DFT results

Within DFT-PBEsol, the (010) surface of IrGaAl4 (space group I41/amd) (4.2 Å film) is found to have a density of states within about 0.2 eV of the Fermi level of 0.510 states/eV per atom. Within vdW-DF-C09, a sheet of W2SnS5Te (space group Cm) (1 layer) (remark: doubtful) is found to have an electron affinity of 5.46 eV. A (100) slab of yttrium selenide fluoride (YSeF) (space group P4/nmm) (11.5 Å slab) was studied in HSEsol (remark: doubtful: it includes the strain energy of another functional's geometry), where its surface energy equals 0.84 J/m2. Within DFT (r2SCAN), a H_i⁰ center in Ta2NbMoB4 (space group Amm2) (24-site supercell) (remark: doubtful: two programs disagree under PBEsol) is found to have a reflectance at 589 nm of 53.51 %, an extinction coefficient at 589 nm of 3.130 and an extinction coefficient at 193 nm of 2.389. Within DFT (r2SCAN), a (11-20) slab of MgSnCoF6 (space group P312) (5.3 Å slab) is found to have a surface energy of 0.40 J/m2. Within hybrid DFT (HSE06), a neutral Al vacancy (6-fold site) in MgGaAlO4 (space group Cm) (28-atom cell) is found to have a theoretical widest gap near the Fermi level of 2.778 eV, a theoretical gap between filled and empty levels of 0.185 eV, a net spin moment of the cell of 3 μB and a largest spin moment on one atom of 0.688 μB. Ga3Al3P2As4 (space group Pmm2) was studied in DFT (r2SCAN), where its formation energy equals -0.57 eV/atom. Ti3AlN (space group Cmcm) was studied in hybrid DFT (HSE06), where its elastic Debye temperature equals 707.8 K. Within DFT-PBEsol, KNaCa2Br6 (space group R3) is found to have a bulk modulus of 22 GPa. A neutral Rh-on-Mn antisite in Hf2MnRh (space group P4/mmm) (32-atom cell, from the pure elements) was studied in hybrid DFT (HSE06) (remark: doubtful: it includes the strain energy of another functional's geometry), where its formation energy equals -2.62 eV. Within SevenNet-0 (machine-learned potential), MgCr5Te3Se5 (space group Cm) (remark: doubtful: the cell and its end members may not have kept one structure) is found to have an energy of mixing from MgCr5Te8 and MgCr5Se8 in the F-43m structure of 11.81 meV/atom. Within DFT-PBEsol, a Si_C⁰ center (site 4 of 6) in Ge5Si3C6 (space group P1) (28-site supercell) is found to have a density of states within about 0.4 eV of the Fermi level of 0.123 states/eV per atom. Co7Cu2Ag (space group Amm2) was studied in PET-OMat-S (machine-learned potential), where its bulk modulus equals 160 GPa. Ca substituting for Pb (site 2 of 2) in Pb3O4 (space group Pbam) (1 in 12) was studied in HISS, where its theoretical widest gap near the Fermi level equals 2.632 eV and its theoretical gap between filled and empty levels equals 2.632 eV. In experiments on undoped Pb3O4 (red lead, P42/mbc), the band gap is 2.25 eV. Vanadium on the chromium site in ScCrO4 (space group I41/amd) (1 out of 6) was studied in r²SCAN+rVV10, where its density of states within about 0.4 eV of the Fermi level equals 0.263 states/eV per atom, its spin polarisation near the Fermi level equals 99.64 %, its net spin moment of the cell equals 5 μB and its largest spin moment on one atom equals 0.868 μB. A P_Sn center (site 5 of 5) in Sn5Ge3Si4 (space group Pm) (1 out of 10) was studied in PET-OMAD-S (machine-learned potential), where its substitution energy equals 0.04 eV.